DFT results

compound	symmetry	theory	result
Cd₃BeTe₄	P-43m, #215	G0W0@r2SCAN (with r2SCAN's spin-orbit coupling added)	minimum vertical band gap from one-shot GW with spin-orbit coupling 2.12 eV; calculated offset of the smallest direct gap above the band gap in G0W0 with SOC 0.00 eV
Bi₂FeGaO₆	R3, #146	r2SCAN meta-GGA	magnetic moment 0.0 μB per atom